Computed values

## an O vacancy with added F near the interface of amorphous ZrO2 on amorphous Al2O3, 1.9 Å into the amorphous Al2O3 from interface 1
HSE06 hybrid DFT results
remark: one site in one model; shallow levels aren't counted
thermodynamically stable charge state for all Fermi levels in the gap of amorphous ZrO₂: 1 e